Calculated properties

We ran r2SCAN on a molybdenum dopant on a tungsten site in tetragonal WV₂O₆ (P4₂/mnm) (1 out of 4) (remark: doubtful) and found that its substitution energy E_sub is 0.54 eV.

When orthorhombic TlMnCl₃ (001) (Pnma) (7.2 Å thick film) is calculated with r2SCAN+rVV10, the highest spin moment of any atom is 4.513 μ_B.

When monoclinic NbCl₃Br (C2/m) is calculated with r2SCAN+D3(BJ)-ATM, the calculated widest band gap in the vicinity of the Fermi level is 1.235 eV and the calculated E_LUMO − E_HOMO is 1.235 eV.

When Ti4AlN3 (P63/mmc) is calculated with r2SCAN+rVV10, the formation energy per atom is -1.71 eV/atom.

When rhombohedral KBiTe₂ (11-20) (R-3m) (9.0 Å thick film) is calculated with HSE06, the electron affinity χ is 2.93 eV.

When tetragonal Mg₄Y₅Zn (101) (P4/mmm) (10.8 Å thick film) is calculated with r2SCAN, the density of states within about 0.2 eV of the Fermi energy is 1.095 states/eV per atom.

When cubic VPd₁₂ (Im-3) is calculated with WC, the density of states within about 0.4 eV of the Fermi energy is 1.278 states/eV per atom.

We ran MS-B86bl on Ag substituting for Zn in Pt2ZnGa2 (P-3m1) (1 in 6) and found that its density of states within about 0.4 eV of the Fermi energy is 0.317 states/eV per atom.